Simulation summary

MnCr3(PO4)6 (space group P1) by r2SCAN+U -> site moments (Mn) 2.61 μB
ScTi3 (space group Pmmn) by r2SCAN -> formation energy 0.07 eV/atom
La2SbN (space group P4/nmm) by r2SCAN+rVV10 -> absorption of a small sphere in water (400 to 700 nm) 8.4 μm²/μm³, absorption of a small sphere in water (700 to 1350 nm) 2.5 μm²/μm³
YSc6Zr2 (space group P-6m2) by r2SCAN -> states at the Fermi level 0.86 per eV per atom